Relaxed structures from a DFT study of a free-standing 1.13 nm thick (110) film of ZrN (Fm-3m); 7 atomic layers

They can include metastable forms, forms that only their symmetry keeps from distorting, and reference structures, such as a clean host or a free molecule. Many lattices were held, and may come from another functional.

A film (7 N and 7 Zr atoms), relaxed in PBEsol:
14
Lattice="3.2402 0 0 0 4.5823 0 0 0 24.7" pbc="T T F"
N 0 2.291 7.625
Zr 0 0 7.682
N 1.62 0 9.105
Zr 1.62 2.291 9.066
Zr 0 0 10.727
N 0 2.291 10.767
N 1.62 0 12.35
Zr 1.62 2.291 12.35
N 0 2.291 13.933
Zr 0 0 13.973
N 1.62 0 15.595
Zr 1.62 2.291 15.634
Zr 0 0 17.018
N 0 2.291 17.075

A film (7 N and 7 Zr atoms), relaxed in r2SCAN:
14
Lattice="3.2402 0 0 0 4.5823 0 0 0 24.7" pbc="T T F"
Zr 0 0 7.605
N 0 2.291 7.585
Zr 1.62 2.291 9.027
N 1.62 0 9.065
Zr 0 0 10.698
N 0 2.291 10.75
N 1.62 0 12.35
Zr 1.62 2.291 12.35
N 0 2.291 13.95
Zr 0 0 14.002
N 1.62 0 15.635
Zr 1.62 2.291 15.673
Zr 0 0 17.095
N 0 2.291 17.115

A film (7 N and 7 Zr atoms, net moment 1.2 μB), relaxed in r2SCAN:
14
Lattice="3.2402 0 0 0 4.5823 0 0 0 24.7" pbc="T T F"
Zr 0 0 7.553
N 0 2.291 7.62
Zr 1.62 2.291 9.026
N 1.62 0 9.061
Zr 0 0 10.703
N 0 2.291 10.75
N 1.62 0 12.35
Zr 1.62 2.291 12.35
Zr 0 0 13.997
N 0 2.291 13.95
N 1.62 0 15.639
Zr 1.62 2.291 15.674
Zr 0 0 17.147
N 0 2.291 17.08
